| crystal | symmetry | case | method | remark | result | measured |
|---|---|---|---|---|---|---|
| cesium rubidium lanthanum oxide (CsRbLa₂O₄) | P6̄m2 | biaxially strained by +3% in the (0001) plane | revM11 | - | calculated direct band gap 9.617 eV | - |
| epsilon-cobalt monosilicide | - | uniaxial strain ∥ [111]: -1.5% | PBEsol+DMFT | - | highest long-lived on-site d-electron moment in the paramagnetic (PM) phase 0.065 μ_B; largest unscreened (instantaneous) d-shell local moment 1.312 μ_B; ratio of the quasiparticle effective mass to the band mass 1.270 | - |
| Pd2P | Fm-3m | - | PET-OMAD-S (machine-learned potential) | without LO-TO splitting | highest Γ-point phonon frequency 287 cm⁻¹ | - |
| Ta | Im-3m | +2.25% shear strain between [110] and [001] | LDA | - | density of electronic states g(E) within roughly 0.2 eV on either side of the Fermi level 1.327 states/eV per atom; mean carrier speed at the Fermi energy 6.163 10⁵ m/s; intraband plasma frequency ω_p (isotropic average) 9.402 eV; ρ_0λ averaged over transport directions 4.001 10⁻¹⁶ Ω m²; energy relative to the unstrained structure 2.303 meV per atom; τ 1.798 GPa | unstrained Ta (Im-3m): plasma energy = 6.2 eV |
| HfAgNiAl intermetallic | P6₃mc | - | r2SCAN+SOC | - | average volume per atom 16.1 Å³/atom | - |
| Ta₂Nb₇ intermetallic | C2/m | biaxially strained by -2% in the (100) plane | HSE06 | - | density of electronic states g(E) within roughly 0.2 eV on either side of the Fermi level 1.159 states/eV per atom; energy relative to the unstrained structure 7.862 meV per atom; average in-plane stress (tensile positive) -3.164 GPa | - |
| tantalum tungsten nitride (Ta₂WN₃) | Amm2 | - | r²SCAN | - | resistivity ρ at 300 K 43.2 uOhm cm | - |
| BaSiF6 | R-3 | - | PBEsol | doubtful | hole effective mass (harmonic mean over directions) 4.356 m0 | - |
| Sc2PbTiO6 | R3 | +2.4% biaxial strain in the (0001) plane | r²SCAN | - | strain component in the direction normal to (0001) -2.011 % | - |
| Ga2AlBAs4 | P3m1 | - | HSE06 | - | calculated energy band gap 0.62 eV | - |
| barium aluminum niobate | Fm3̄m | - | MACE-MPA-0 (machine-learned potential) | - | bulk modulus B 159 GPa | - |
| RhCo₇ intermetallic | Fm3̄m | - | PET-OMat-S (machine-learned potential) | - | average volume per atom 11.4 Å³/atom | - |
| platinum hafnium germanide (Pt₂HfGe₂) | I4/mmm | - | PBEsol | - | lowest Γ-point phonon frequency excluding acoustic modes (imaginary reported as negative) -33.09 cm⁻¹ | - |
| Sc₃In₂Al intermetallic | P4/mmm | - | PBEsol | - | E_f -0.48 eV per atom | - |
| rubidium cesium gallium fluoride (RbCsGaF₅) | Pmmm | - | PBEsol+D3 | - | average volume per atom 19.8 Å³/atom | - |
| Ru4Al3Sn | Pmmm | - | PBEsol | - | θ_D from the mean sound velocity 480.4 K | - |